Crystal	Case	Theory	Re–S distance [Å]
gaseous ReS⁻	quintet, anion of: rhenium monosulfide	ωB97X-D3(BJ)	2.144